Within r2SCAN+rVV10, the V_Se⁰ defect (site 3 of 7) in MoW₃SSe₇ (space group Pm) (24-atom cell) is found to have an average nearest-neighbor outward relaxation at the defect site of -0.079 Å and a maximum atomic displacement in the host lattice of 0.098 Å. FePd3Ni4 (space group I4/mmm) was studied in r²SCAN, where its magnetic moment per atom equals 0.91 Bohr magnetons per atom. In₃NiRh₂ (101̄0) (space group P3̄m1) (11.6 Å film) was studied in HSE12s, where its WF equals 4.20 eV. Zn₂HgMg₂Te₅ (1 0 0) (space group Imm2) (8.9 Å film) was studied in HSE06, where its average nearest-neighbour interatomic distance equals 2.668 Å, its film thickness measured between the outermost atomic centers equals 7.189 Å and its closest atom–atom distance equals 2.597 Å. Within HSE06, the V_Y⁰ defect (4-fold site) in InY₄S₂ (space group P2₁/m) (28-atom cell, from the pure elements) (remark: doubtful: it includes the strain energy of another functional's geometry) is found to have an E_form of 2.34 eV. Co2Pt2Ni3 (space group C2/m) was studied in v2-sregTM, where its magnetic moment per atom equals 0.89 Bohr magnetons per atom. Within PET-MAD-S 1.6 (machine-learned potential), HgLi₂HF₆ (space group C2/m) is found to have an E_form of -2.13 eV/atom. In experiments on bulk Ag2GeTe3 (phase not stated), the band gap is 0.25 eV (electrical). Ag₂GeTe₃ (1 0 0) (space group Imm2) (8.9 Å film) was studied in HSE12s+SOC, where its theoretical E_g equals 0.95 eV. The Pb_Li defect (site 1 of 2) in wurtz-kesterite ZnLi₂GeSe₄ (1 in 8) was studied in PBEsol, where its substitution energy E_sub equals 2.43 eV. NiPt₂Ti₃Ge₃ (112̄0) (space group P3m1) (8.2 Å film) was studied in N12-SX, where its CBM depth below vacuum equals 3.83 eV. Within SCAN, Au substituting for Ir in B2 IrAl (space group Pm-3m) (1 in 16) is found to have a density of electronic states g(E) within roughly 0.4 eV on either side of the Fermi level of 0.328 states/eV per atom. Within PET-MAD-S 1.6 (machine-learned potential), the V_Sn⁰ defect in BiSnAg₂Te₄ (space group P2/m) (32-atom cell, from the pure elements) is found to have an E_form of 1.21 eV.